Simulation summary

Tl2H2IBr3 in #42; TPSS; enthalpy of mixing ΔH_mix from the I4/mcm end members TlHBr2 and TlHI2: 1.744 meV per atom